DFT results

compound	space group	case	functional	remark	result
cubic W	Im-3m	under hydrostatic tension	r²SCAN	-	relative volume change at 0.8% mean linear strain 2.4 %; relative volume change at 2% mean linear strain 6.1 %; relative volume change at 4% mean linear strain 12.5 %; relative volume change at 6% mean linear strain 19.1 %; relative volume change at 8% mean linear strain 26.0 %; relative volume change at 10% mean linear strain 33.1 %
V_Se–N_Se vacancy–substitution complex, coplanar, in isolated monolayer 2H-MoSe2	-	-	HSE06	such values missed their lab check	E(0/+1) - E_VBM -0.10 eV; donor ionization energy (0/+1) 2.08 eV; absolute (+1/0) transition level (vacuum level = 0) -5.83 eV; acceptor ionization energy (−1/0) 0.83 eV; E_CBM - E(−1/0) 1.14 eV; absolute (0/-1) transition level (vacuum level = 0) -4.89 eV
SiCl3CH3* on Si-terminated CoSi2(111)	-	-	rev-vdW-DF2	-	ZPE change on adsorption 0.01 eV; net QTAIM charge on the adsorbate -0.04 e; work function change upon adsorption at one adsorbate per 1.12 nm² 0.05 eV; maximum harmonic vibrational wavenumber of the adsorbate 3036 cm⁻¹
SiCl2I2* → SiCl2I* + I* on Ni/Si-terminated NiSi(111)	-	-	rev-vdW-DF2	not checked against measurements	reaction energy at infinite separation of the adsorbed species -1.78 eV